DFT results

When Sr2CoScAsO3 [P4/nmm] is calculated with DFT (r2SCAN) (remark: the magnetic order is undecided), the net magnetization is 0.1 μB/atom. When Ag2BeSnS4 [I-4, tetragonal] is calculated with DFT (r2SCAN), the volume per atom is 21 A^3/atom. We ran phonons alone in r2SCAN, at 300 K on HfPd6Sn [Fm-3m] and found that its mean free path of conduction electrons at 300 K with the r2SCAN meta-GGA is 18.5 nm. When Zr2Ni2Cu [Immm, orthorhombic] is calculated with r2SCAN, for the best-conducting or the mean polarisation (remark: above a zero of ε1 at 2.04 eV that is too damped to count), the lowest plasmon energy ħω_p (highest-conductivity or averaged polarization) is 14.96 eV. When MgCdO2 [R-3m, rhombohedral] is calculated with Boltzmann equation in r2SCAN, the ratio of coherence conductivity κ_c to total lattice thermal conductivity κ_L at 300 K (BTE with the r2SCAN functional) is 4.00 %, the highest-to-lowest directional ratio of lattice thermal conductivity κ_l at 300 K obtained by solving the BTE with r2SCAN force constants is 1.12, the r2SCAN BTE phonon thermal conductivity κ_ph in the direction of poorest heat conduction at 300 K is 8.10 W/m·K, the average frequency-normalised phonon linewidth at 300 K (Boltzmann transport, r2SCAN) is 2.50 % and the r²SCAN-calculated mean κ_ph at 300 K is 8.7 W/m·K. We ran Meep, on r2SCAN with the gap of HSE06 on CuAsO4 [C2/c] and found that its wire-grid PER at 193 nm is 3.1 dB and its WGP transmittance at 193 nm is 54 %. We ran DFT (r2SCAN) on Ba3SeO6 [R-3, rhombohedral] (gap: HSE06, wavelength: 198, thickness: 500) and found that its calculated Kane energy E_P of the lowest direct interband transition is 0.00 eV. When GaAl4Sb5 [Imm2, orthorhombic] is calculated with AMSET without the carriers' screening of phonons (r2SCAN's bands fitted to HSE06's, with spin-orbit coupling), the relative contribution of polar optical phonons to hole scattering in the pure crystal at 600 K is 85 %, the p-type power factor anisotropy at 600 K (AMSET, best-axis peak over worst-axis value at the same doping) is 1.1, the doping-optimised p-type AMSET power factor along the most favourable axis at 600 K is 36.5 μW/(cm K²), the p-type conductivity at p = 10¹⁹ cm⁻³ and 600 K (AMSET) is 202 S/cm and the hole mobility at p = 10¹⁹ cm⁻³ and 600 K (AMSET) is 126 cm²/Vs. We ran DFT (r2SCAN) on Hf4CoGa [F-43m] and found that its volume per atom is 19 A^3/atom. We ran DFT (r2SCAN) on TaPd3 [Pm-3m] (remark: the magnetic order is undecided) and found that its net magnetization is 0.2 μB/atom. When a (111)-oriented surface of osmium [Fm-3m, cubic] is calculated with DFT (r2SCAN), the electron work function is 5.3 eV. In the lab, Os (hcp, P63/mmc) shows a work function of 5.93 eV. We ran Boltzmann equation in r2SCAN+U on chromium orthoniobate [C2/m, monoclinic] (remark: without scattering by spins) and found that its lattice thermal conductivity anisotropy κ_max/κ_min at 300 K (r2SCAN+U, BTE) is 1.75, its smallest principal value of the lattice thermal conductivity tensor at 300 K from the Boltzmann transport equation with r²SCAN+U is 11.99 W/m·K and its average κ_lat (r2SCAN+U, 300 K) is 15.59 W/m·K. We ran DFT (r2SCAN) on a (001)-oriented surface of Mg7Pt2Au2 [Imm2, orthorhombic] and found that its surface energy per unit area is 1.0 J m-2. When Cu3Zn(P2O7)2 [P1, triclinic] is calculated with Meep, on r2SCAN+U with the gap of HSE06, the wire-grid PER at 193 nm is 2.3 dB and the WGP transmittance at 193 nm is 79 %. When chalcopyrite cadmium tin diphosphide is calculated with HSE06 with spin-orbit coupling where it matters, averaged at 300 K, over all directions, the average hole effective mass (HSE06) is 0.44 m_0. When HgZnSeS [R3m, rhombohedral] is calculated with DFT (r2SCAN), the volume per atom is 24 A^3/atom.